{"compound": "wurtzite GaN with Be on 4.17% of the cation sites and Ge on 4.17% of the cation sites", "system": "stress-free, one quasi-random Ga44Be2Ge2N48 cell", "method": "r²SCAN+rVV10", "mean in-plane Born effective charge of N (plane normal to c) [e]": -2.62, "mean transverse (Born) effective charge Z*_T of N for displacement and polarization along c [e]": -2.75}
{"compound": "indium- and lanthanum-codoped wurtzite AlN, with 16.7% and 16.7% of cation sites occupied, respectively", "system": "zero stress, one Al32In8La8N48 special quasirandom structure (SQS)", "method": "r²SCAN+rVV10", "mean in-plane Born effective charge of N (plane normal to c) [e]": -2.84, "mean transverse (Born) effective charge Z*_T of N for displacement and polarization along c [e]": -2.96}